Computed values

PET-OMat-S (machine-learned potential) predicts that Nb₆GaSn (No. 200) (remark: doubtful: the cell and its end members may not have kept one structure) has an energy relative to the composition-weighted average of Nb₃Sn and Nb₃Ga in their Pm3̄n forms of 15.50 meV per atom.